Calculated properties

Ca1 Si2 Th1 (space group Pmmn)
functional: r²SCAN+rVV10
volume: 23.8 Å³/atom